Calculated properties

Q: What does r²SCAN give for Y$_3$Pa$_2$Ir$_2$ (#5)?
A: The net transport spin polarization along the majority-spin direction is -10 %, the minimum directional plasma frequency is 1.22 eV, the ħω_p (largest principal component) is 1.43 eV, the ρ × λ is 37.9 10⁻¹⁶ Ω m², the ρ × λ (best axis) is 31.4 10⁻¹⁶ Ω m² and the (ρλ)_max (worst axis) is 42.5 10⁻¹⁶ Ω m².

Q: What does r²SCAN give for KBC$_7$ (#187) (temperature: 300)?
A: The lattice thermal conductivity along the most conductive direction at 300 K (BTE, r2SCAN) is 108.25 W m⁻¹ K⁻¹, the lowest directional κ$_L$ at 300 K (r2SCAN) is 3.81 W m⁻¹ K⁻¹, the r2SCAN anisotropy ratio (max/min) of the lattice thermal conductivity κ$_L$ at 300 K is 28.4, the isotopically pure average lattice thermal conductivity at 300 K (r2SCAN, BTE) is 80.09 W m⁻¹ K⁻¹, the average phonon broadening relative to mode frequency at 300 K from the BTE with the r2SCAN functional is 1.2 % and the r2SCAN BTE mean free path Λ$_{50}$ at 50% thermal conductivity accumulation at 300 K is 51.7 nm.

In the lab, Si2ON2 (Cmc21) shows a density of 2.84 g/cm³ (sinoite, calculated from X-ray cell).
Task: estimate the r2SCAN+D4 result for sinoite (Si$_2$ON$_2$).
Answer: ρ 2.83 g/cm^3 and E$_{compound}$ − E$_{competing}$ phases -18 meV per atom

Task: estimate the HSE06 result for Mg$_2$TiS$_4$ (#65).
Answer: net magnetization 0.00 Bohr magnetons per atom